When the etch step (*Si)(*SiH)2SiH + H2O(g) + H2O(g) → (*Si)(*SiH)SiH(OH) + *SiH2 + H2O(g) (H2O breaking the Si-Si chain bond, with a second H2O as the proton's relay) on Si(110) with a monolayer of H (one on each outermost Si atom) (periodic slab with a lateral area of 1.25 nm²) is calculated with r2SCAN+rVV10, the zero-point correction to the activation barrier (from the adsorbed state) is -0.05 eV, the zero-point correction to the transition-state energy (relative to the separated reactants) is 0.07 eV, the zero-point correction to the co-adsorption energy of both molecules before reaction is 0.12 eV and the zero-point correction to the reaction energy (from the separated reactants to the separated products) is 0.03 eV.
We ran transition-state theory on optB88-vdW//r2SCAN+rVV10 on the reaction N-[C4H8O]* + HfI4 → N-HfI3* + [C4H8O]I* at a full inhibitor layer of butanal (bound by butanal → C4H8O*; 0.9 per nm²) on amorphous Si3N4 film surface with NH2 and NH site densities of 4.3 and 4.3 nm⁻², respectively (supercell area 1.16 nm², p_gas = 10 Pa) (remark: not checked against measurements; an unconfirmed saddle; its edge-sharing tetrahedra may be unusually reactive; one patch of a glass that a learned potential made; the product can fall back, so it assumes a further step that takes 1 s; the slab has a lower form; with estimated vibrations) and found that its log10 of the net rate per site in s⁻¹, ignoring competing reactions (150 °C) is -0.4, its log10 of the net rate per site in s⁻¹, ignoring competing reactions (250 °C) is -0.3 and its log10 of the net rate per site in s⁻¹, ignoring competing reactions (350 °C) is -1.7.